Simulation summary

According to r2SCAN+SOC, the (010) surface of HfNb3C2N2 (space group Cm, #8) (film 4.6 angstroms in thickness) has a calculated band-gap energy of 0.00 eV.